Computed values

crystal, space group, functional, remark, result
Sc8CoNi2, "C2/m, #12", r2SCAN+rVV10, the magnetic order is undecided, magnetization M 0.0 Bohr magnetons per atom
MgZr, "P4/mmm, #123", r²SCAN, -, bulk modulus K 66 GPa
HfTaAl6(101) surface, "P4/mmm, #123", PBEsol, -, surface energy γ 1.9 J/m^2
Ca3CePt4, "Pm, #6", r²SCAN, -, bulk modulus K 75 GPa